(100)-oriented silicon (2×1 surface, 1 NH2 + 1 H on each dimer, all NH2 on one side of the dimer row), etch step (*Si)2(*SiH)Si(NH2) + HF(g) → (*Si)(*SiH)SiF(NH2) + *SiH (HF breaking the Si-Si back bond), 1.18 nm² cell by r²SCAN+rVV10 (remark: this method missed its lab check on barriers) => energy barrier from the adsorbed reactants to the transition state 1.75 eV, TS energy relative to isolated reactants 0.95 eV, activation energy of the reverse reaction 1.72 eV
C (carbon) (Fd-3m, cubic), Li substitutional, net spin 2 μB at charge -1 and 1 μB at charge -2 by hybrid DFT (HSE06) (remark: such values missed their lab check) => reorganization energy in charge state -1, from the optimized geometry of charge state -2 0.17 eV, HR factor, q = -1, starting at the q = -2 geometry 2.5, effective phonon frequency ħΩ for charge state -1 in the -1/-2 configuration coordinate diagram 68 meV, reorganization energy in charge state -2, from the optimized geometry of charge state -1 0.18 eV, HR factor, q = -2, starting at the q = -1 geometry 2.2, effective phonon frequency ħΩ for charge state -2 in the -1/-2 configuration coordinate diagram 83 meV
amorphous In-Ga-Zn oxide (In:Ga:Zn = 3:2:1), Ga atom (bonded to 5 O; 3.81 Å from the defect) at an O vacancy holding two H (charge 0; as two H on metals; the missing O was bonded to 2 In and 1 Ga; nearest metals Ga at 2.0 Å, In at 2.0 Å, In at 2.2 Å, Ga at 3.2 Å and Ga at 3.4 Å) by HSE06 on r²SCAN geometries (remark: such values missed their lab check; a learned potential made the glass) => ⁷¹Ga quadrupole coupling C_Q (eQV_zz/h) 18.4 MHz
Ge(100)(2×1) with two H atoms per dimer (one on each Ge), etch step (*Ge)2(*GeH)Ge(CH3) + HCl(g) → (*Ge)2GeCl(CH3) + *GeH2 (HCl breaking the Ge-Ge dimer bond), 1.28 nm² cell by rev-vdW-DF2//r²SCAN+rVV10 (remark: r2SCAN+rVV10 missed its lab check on barriers) => energy barrier from the adsorbed reactants to the transition state 1.14 eV, TS energy relative to isolated reactants 0.97 eV, activation energy of the reverse reaction 1.34 eV, overall activation energy (maximum energy increase from any state to any subsequent state) 1.14 eV
pristine tungsten (110) substrate, surface W atom (bonded to 10 W, and to Br of the adsorbate; level with the adsorbate-free surface's top heavy atom; one of 2 alike) beside intact adsorbed HBr, coverage 0.88 per nm² by RPBE ΔSCF on r²SCAN+rVV10 geometries (remark: its lab check passed, but had no case like this; at best metastable, as a reacted form is lower) => binding energy of the W 4f7/2 photoemission line (zero at the Fermi level, calibrated using one measured line) 31.24 eV, XPS chemical shift of W 4f7/2 from the substrate component -0.16 eV
zinc-blende CdTe (F-43m), Sc on Cd's site, with the pure elements as reservoirs by rev-vdW-DF2 with HSE06 band edges (remark: not checked against measurements) => defect formation energy at mid-gap -1.35 eV, ground-state defect charge for EF − EV = Eg/2 1 e
isolated Pt adatom at the B-type step (triangular microfacet) on Rh(111) by r²SCAN+rVV10 (remark: this method missed its lab check on metal adatoms; the slab's magnetism may be an artefact) => adsorption energy at the step foot, relative to the free atom (negative = bound) -5.953 eV
reaction Co(acac)2* → Co(CH3C(O)CHC(CH2)O)(acac)* + H* on Si-terminated CoSi2(111) precovered with 6.1 Co per nm², 1.49 nm² cell, acac: acetylacetonate by rev-vdW-DF2 (remark: this method missed its lab check on clean surfaces' barriers) => barrier height from the adsorbed reactant to the transition state 0.56 eV, transition-state energy referenced to the vapor-phase reactant -2.65 eV, change in apparent activation energy relative to the clean surface, both measured from the gas phase -1.16 eV
reaction SiH3N(CH3)2* → SiH2N(CH3)2* + H* on Si-terminated IrSi(011) (axes b < a < c) precovered with 3.8 PF3 per nm², 1.57 nm² cell by optB88-vdW//rev-vdW-DF2 (remark: the same calculation in rev-vdW-DF2 missed its lab check on clean surfaces' barriers; the layer rearranges into a higher form than its reference, and a lower one may exist; any barrier to entering the layer is left out) => transition-state energy referenced to the vapor-phase reactant -0.46 eV
bilayer of GaSe-type Ga2SSe (Se-Ga-Ga-S from the bottom) on ZrS2 in AbC AccA stacking, sites lettered from the bottom, anions in capitals, strained to a common lattice by optB86b-vdW (remark: not checked against measurements) => electrostatic potential difference (vacuum above minus vacuum below) -155.5 mV, ω_shear (rigid layers) 17.1 cm⁻¹, interlayer breathing frequency ωLB in the rigid-layer model 34.9 cm⁻¹
loss of one F atom from adsorbed PtF5 to the Pt(111) surface, leaving PtF4* and F* by harmonic transition-state theory on rev-vdW-DF2 (remark: this method missed its lab check on barriers) => log10 of the forward rate constant in s⁻¹ at 200 °C 7.6, log10 of the forward rate constant in s⁻¹ at 300 °C 8.5, log10 of the forward rate constant in s⁻¹ at 400 °C 9.2, 300 °C reverse rate constant per site at unit coverages, log10(k/s⁻¹) 3.8
pristine cobalt (0001) substrate, surface Co atom (bonded to 9 Co, and to Cl of the adsorbate; 0.1 Å above the adsorbate-free surface's top heavy atom; one of 6 alike) beside the adsorbed product of the step TiCl3* → TiCl2* + Cl* (earlier: TiCl4 dissociates at its bond to Cl), coverage 1.19 per nm² by RPBE ΔSCF on r²SCAN+rVV10 geometries (remark: its lab check passed, but had no case like this; its calibration, in a metal, may not carry over; the product may have lower forms; about the mean of a spin-split line) => binding energy of the Co 2p3/2 photoemission line (zero at the Fermi level, calibrated using one measured line) 778.10 eV
(001)-oriented polar orthorhombic Hf0.5Zr0.5O2 (space group Pca2_1) between short-circuited tantalum-terminated TaN(111) electrodes, 8 cation planes thick, ordered alloy, rock-salt TaN strained to fit the film, abrupt single-domain model, polarization counted from cubic fluorite, with 1/2 F added for each outermost cation at its top interface, at the top electrode by TASK on r²SCAN+rVV10 geometries (remark: the same calculation in r2SCAN+rVV10 missed its lab check; an electrode reconstructed; includes any change in the interface's bonding) => n-type SBH difference between polarization states (away from minus toward the electrode) 0.72 eV
amorphous In-Ga-Zn oxide (In:Ga:Zn = 4:1:1), O atom (bonded to 4 In; 2.79 Å from the defect) at an O vacancy (charge +2; the missing O was bonded to 2 In and 1 Ga; nearest metals In at 2.5 Å, Ga at 2.6 Å, In at 2.6 Å, In at 3.2 Å and In at 3.5 Å) by DFT (r2SCAN) (remark: not checked against measurements; a learned potential made the glass; without the cell's charged background, about 0.2 eV higher per unit of positive charge; with the core hole its sign may differ) => initial-state O 1s binding energy relative to the average for oxygen in the defect-free film 0.08 eV, O 1s binding energy shift without final-state effects, relative to the same atom in the absence of the defect -0.08 eV
post-reaction complex of the ligand exchange RuHF4 + AlH3 → RuH2F3 + AlH2F in the gas phase, quartet by ωB97X-D3(BJ) (ωB97X-V for some structures) => ΔS with respect to the free reactants at 298 K and 1 bar -151.7 J/(mol K)
bixbyite indium sesquioxide, Te-on-O substitution, charge +1, spin 1/2, about C1 symmetry, nucleus: O with 3 In at 2.18 to 2.22 Å and 1 Te at 2.25 Å, 2.25 Å from the atom with the most spin by r²SCAN on HSE06 geometries (remark: this charge is never the stable one; in a test radical the isotropic part was over 25% off the all-electron value) => ¹⁷O isotropic hyperfine coupling constant -156 MHz, anisotropic ¹⁷O hyperfine coupling constant b (A∥ = a + 2b) -39.3 MHz
Ru(Me-amd)2(CO)2 adsorbed on Ru(0001) precovered with 13.2 Al per nm², 1.59 nm² cell, Me-amd: N,N'-dimethylacetamidinate by r²SCAN+rVV10//rev-vdW-DF2 (remark: the same calculation in rev-vdW-DF2 missed its lab check on clean surfaces; the search may have missed a lower arrangement of the layer; the clean surface was searched harder than the layer; it binds differently on the clean surface) => ΔE_ads relative to the clean surface (positive = weaker adsorption) 3.22 eV
non-crystalline In–Ga–Zn oxide with [In]:[Ga]:[Zn] = 2:1:2, In atom (with a share of the trapped electrons; neighbours O at 2.10, 2.13, 2.21 and 2.36 Å; nearest metal In at 2.86 Å; 2.94 Å from the defect) at interstitial H (charge -1; as a hydroxyl; nearest metals In at 2.6 Å, Zn at 2.6 Å, Zn at 2.6 Å, In at 2.7 Å and In at 2.8 Å) by DFT (r2SCAN) (remark: such values missed their lab check, which had only other elements; a learned potential made the glass; it may ionize in a larger cell; metals trap two of the electrons, and in HSE06 such forms are almost never as stable as charge +1) => QCC C_Q for In-115 166 MHz, asymmetry parameter of the nuclear quadrupole interaction 0.27
clean β-Si3N4(0001) surface, C atom (bonded to 2 F and 2 C; C-F 1.31 to 1.42 Å, C-C 1.57 Å) of intact adsorbed octafluorocyclobutane, coverage 0.67 per nm² by HSE06 ΔSCF on r²SCAN+rVV10 geometries (remark: its lab check passed, but had no case like this; the surface is metastable, as it has a lower form; at best metastable, as a reacted form is lower; less sure, as electrons probably drifted into a level that the hole pulls down) => EB(C 1s) (adsorbate-free surface E_vac = 0, calibrated to one experimental line) 297.11 eV
HfZrO4 (hafnium zirconate) (Pc, monoclinic), interstitial H atom neighboring a Sc-on-Hf substitution, polar orthorhombic phase, Hf and Zr in alternate (001) planes, charge 0, atom: Sc with 7 O at 2.10 to 2.27 Å and 1 H at 2.37 Å, part of the defect by r²SCAN ΔSCF (remark: such values missed their lab check, which had only other elements) => Sc 2p XPS chemical shift vs. Sc on the Hf site (q = -1) 0.19 eV, initial-state Sc 2p binding-energy shift with respect to the Sc_Hf defect with charge -1 0.16 eV, core-hole screening contribution to the Sc 2p binding-energy shift with respect to substitutional Sc_Hf with charge -1 0.03 eV
Si2N2O (disilicon dinitride oxide) (Cmc2_1, orthorhombic), N-on-O antisite defect neighboring an Al-on-Si substitution, charge 0, spin 1, about C1 symmetry, nucleus: N with 3 Si at 1.70 to 1.73 Å, 2.71 Å from the atom with the most spin by hybrid DFT (HSE06) => smallest-magnitude principal value of the ¹⁴N hyperfine tensor 1.61 MHz, principal component of A(¹⁴N) with the second-largest magnitude 1.85 MHz, principal ¹⁴N hyperfine coupling constant of largest magnitude 6.58 MHz, core contribution to A_iso(¹⁴N) -1.51 MHz
gaseous SiMe2Cl2, name: dichlorodimethylsilane by G0W0@ωB97X-D3(BJ)//ωB97X-D3(BJ) => IE of occupied level 7, numbered from the top with degenerate levels merged 15.2 eV, IE of occupied level 8, numbered from the top with degenerate levels merged 17.0 eV
monoclinic HfO2 (P21/c), Ba on Hf's site next to Zr on Hf's site, charge -1, spin 1/2, about C1 symmetry, nucleus: Hf with 7 O at 1.98 to 2.31 Å, 2.29 Å from the atom with the most spin by hybrid DFT (HSE06) (remark: this charge is never the stable one; the isotropic part lacks core polarization) => smallest-magnitude principal value of the ¹⁷⁷Hf hyperfine tensor -18.9 MHz, ¹⁷⁷Hf principal hyperfine coupling constant (middle by magnitude) -19.8 MHz, largest-magnitude principal value of the ¹⁷⁷Hf hyperfine tensor -21.3 MHz
gaseous Sr(C13H22N)2 (C13H22N has SMILES Cc1c(C)c(CCN(C)C)[c-](C)c1C), from the crystal with space group R-3c, 6 formula units per primitive cell, hypothetical packing copied from the Ba analogue by rev-vdW-DF2 => permanent electric dipole moment (μ) 5.04 D, average strontium–carbon bond length 2.830 Å, average strontium–nitrogen bond length 2.802 Å
amorphous In-Zn oxide (In:Zn = 1:1), Zn atom (bonded to 4 O; 3.38 Å from the defect) at an O vacancy holding one H (charge +1; as H on metal; the missing O was bonded to 3 In; nearest metals In at 1.9 Å, In at 2.3 Å, In at 2.6 Å, Zn at 3.3 Å and Zn at 3.3 Å) by DFT (r2SCAN) (remark: not checked against measurements; a learned potential made the glass; includes a lasting rearrangement of the glass; without the cell's charged background, about 0.2 eV higher per unit of positive charge; with the core hole its sign may differ) => initial-state Zn 1s binding energy relative to the average for zinc in the defect-free film 0.13 eV, Zn 1s binding energy shift without final-state effects, relative to the same atom in the absence of the defect 0.04 eV
amorphous In-Ga-Zn oxide (In:Ga:Zn = 10:1:1), In atom (bonded to 5 O; 3.35 Å from the defect) at interstitial H (charge -1; as a hydroxyl; nearest metals Zn at 2.5 Å, In at 2.6 Å, In at 2.8 Å, In at 2.9 Å and In at 3.3 Å) by DFT (r2SCAN) (remark: not checked against measurements; a learned potential made the glass; it may ionize in a larger cell; metals trap two of the electrons, and in HSE06 such forms are almost never as stable as charge +1; without the cell's charged background, about 0.2 eV higher per unit of positive charge; with the core hole its sign may differ) => initial-state In 1s binding energy relative to the average for indium in the defect-free film 0.21 eV, In 1s binding energy shift without final-state effects, relative to the same atom in the absence of the defect 0.01 eV
AlN2Ti (I4_1/amd, tetragonal), I diffusing interstitially, at rest I takes a site of N and pushes that atom out, in the fastest direction, within the (001) plane, under 1 bar of I2, as if the solution stayed dilute and no compound formed by PBEsol + harmonic transition-state theory on rescaled r²SCAN geometries and vibrations (remark: not checked against measurements; the small cell strains the interstitial, raising its energy; the small cell strains the saddle, raising its energy; one saddle of the network is mostly a move of host atoms, with an assumed prefactor; a lower path may have been missed; reaching this path from the most stable site may cost more) => log10 permeability in atoms/(m·s) at 100 °C -219.7, log10 permeability in atoms/(m·s) at 400 °C -114.4, log10 permeability in atoms/(m·s) at 800 °C -65.4
TiCl4 adsorbed on Al-terminated Al3Ti(110) precovered with 17.1 Al per nm², 1.4 nm² cell by RPBE//rev-vdW-DF2 (remark: the same calculation in rev-vdW-DF2 missed its lab check on clean surfaces; includes a transfer of charge that depends on the cell, and is probably overstated; it binds differently on the clean surface) => ΔE_ads relative to the clean surface (positive = weaker adsorption) 1.23 eV
NiSi2 (nickel disilicide) (Fm-3m, cubic), Zn-on-Ni substitution by RPBE on r²SCAN geometries (remark: not checked against measurements) => solution energy of Zn relative to bulk Zn and bulk Ni 2.92 eV
NbSi2 (niobium disilicide) (P6_222, hexagonal), vanadium-on-Si substitution, rich limits set by the pure elements or spontaneous vacancies, ignoring other compounds by DFT (r2SCAN) (remark: not checked against measurements) => solution energy of V under Nb-rich conditions, relative to bulk V 0.69 eV, solution energy of V under Si-rich conditions, relative to bulk V 1.50 eV
CNTi2 (I4_1/amd, tetragonal), Zn-on-C substitution, an ordered alloy by DFT (r2SCAN) (remark: not checked against measurements) => solution energy of Zn relative to bulk Zn and diamond 5.10 eV
interstitial Ga near the interface of amorphous Al2O3 on amorphous InGa3Zn2O8, 1.8 Å into the amorphous InGa3Zn2O8 from interface 1, bonded to 4 O at charge +3, bonded to 3 O + 1 Zn at charge +1 by hybrid DFT (HSE06) (remark: one site in one model; one charge is only metastable; the glass itself may hold the carrier; includes a wider rearrangement of the stack; not converged with the cell's size; an unsure charge correction; its depth differs with its charge; this method missed its lab check; includes rebonding) => vertical trap level ET − EV(a-InGa3Zn2O8) for charge +2 → +3 0.67 eV, energy gained by relaxing the defect in charge state +3 from the geometry of charge state +2 2.75 eV, mass-weighted displacement ΔQ between charge states +3 and +2 19.7 amu^½ Å